Computed values

At the rev-vdW-DF2 level, SiH2N(CH3)2 on the Si/Ti-terminated (0001) surface of Ti5Si3 (remark: the program warned about an electronic state) shows a sum of net atomic Bader charges over the adsorbate of -0.67 e, a ΔΦ (after minus before adsorption) at one adsorbate per 1.44 nm² of -0.48 eV and a highest adsorbate normal-mode frequency (harmonic approximation) of 3018 cm^-1.
According to optB88-vdW//rev-vdW-DF2, the reaction Ru(PhEt)* → Ru(cyclo[C(CH2CH2)CHCHCHCHCH])* + H* on Ru(10-15) (PhEt: ethylbenzene) (remark: this method puts whole depositions too far uphill) has an energy of reaction with all species adsorbed separately of -0.35 eV.
According to transition-state theory on r2SCAN+rVV10, RuO4 adsorbed on a full inhibitor layer of butanoic acid (bound by nPrCOOH → C4H7O2* + ½ H2; 6.1 per nm²), less one molecule per cell, on clean Cu(111) (1.48 nm² supercell) (remark: not checked against measurements; it binds more strongly between the inhibitors; the adsorbed precursor is ionized, so this holds only at about one per cell; with estimated vibrations) has an Arrhenius parameter Ea of molecular desorption at 250 °C of 0.89 eV, a base-10 logarithm of the Arrhenius A factor for non-dissociative desorption in s⁻¹ at 250 °C of 15.4, a log10[k_des,mol (s⁻¹)] at 150 °C of 4.7, a log10[k_des,mol (s⁻¹)] at 250 °C of 6.8 and a log10[k_des,mol (s⁻¹)] at 350 °C of 8.2.
According to PBE0-D3(BJ)/SMD//B3LYP-D4 with no outer waters and a literature proton hydration energy, the aqueous half-reaction [Ce(HO2)2(H2O)5]²⁺ + e⁻ ⇌ [Ce(HO2)2(H2O)5]⁺ (ligand, in any protonation state: peroxide) (remark: the same calculation in ωB97M-V/SMD missed its lab check; the method's mean absolute error on like measurements is 0.38 V) has a standard potential E° vs. SHE of 1.00 V.